First-principles data

crystal, system, method, remark, result
substitutional defect Ag_Sn in an unsupported 1T-SnS2 sheet one monolayer thick, -, rev-vdW-DF2, the same atoms are lower as another defect; such values missed their lab check, transition level above valence band (+2/+1) -0.67 eV; transition level below conduction band (+2/+1) 2.15 eV; transition level relative to the vacuum level (+2/+1) -7.61 eV; transition level above valence band (+1/0) 0.24 eV; transition level below conduction band (+1/0) 1.25 eV; transition level relative to the vacuum level (+1/0) -6.71 eV
gaseous SnCl3(SMe)⁻, "doublet, anion of: trichloro(methanethiolato)tin", ωB97X-D3(BJ), -, highest Hirshfeld spin population on one Cl atom 0.20; Hirshfeld spin population on the methanethiolato ligand 0.09
"In-Ga-Zn oxide (amorphous, 2:1:2 metal atomic ratio)", "O atom (neighbours Zn at 1.90 Å (which has 4 O), Zn at 2.05 Å (4 O), In at 2.14 Å (6 O); 2.98 Å from the defect) at an O vacancy (charge +2; the missing O was bonded to 1 In, 1 Ga and 1 Zn; nearest metals Zn at 2.3 Å, Ga at 2.7 Å, In at 3.0 Å, In at 3.1 Å and Ga at 3.4 Å)", LAK ΔSCF on r2SCAN geometries, "not checked against measurements; a learned potential made the glass; without the cell's charged background, about 0.2 eV higher per unit of positive charge", core-level O 1s binding-energy shift (relative to its element's mean in the defect-free film) -0.71 eV
amorphous InGaZnO4 with 6.9 OH per nm², "reaction O-Ti(OiPr)3* + H2O → O-Ti(OH)(OiPr)2* + iPrOH (co-reactant's ligand exchange; following O-H* + Ti(OiPr)4 → O-Ti(OiPr)3* + iPrOH; the grafted Ti is bonded to one O and one OH of the surface), 1.16 nm² cell", transition-state theory on ωB97M-V//r2SCAN+rVV10, r2SCAN+rVV10 missed its lab check on barriers; one patch of a glass that a learned potential made; the products lie above the transition state, "log10 of the rate of crossing the barrier in s⁻¹ (from the gas at 1 Torr, per free site, 200 °C) 1.1; log10 of the rate of crossing the barrier in s⁻¹ (from the gas at 1 Torr, per free site, 300 °C) 1.3; log10 of the rate of crossing the barrier in s⁻¹ (from the gas at 1 Torr, per free site, 400 °C) 1.4; log10 of the rate constant of crossing the barrier in s⁻¹ (from the adsorbed state, 100 °C) 0.0; log10 of the rate constant of crossing the barrier in s⁻¹ (from the adsorbed state, 200 °C) 2.7; log10 of the rate constant of crossing the barrier in s⁻¹ (from the adsorbed state, 300 °C) 4.4"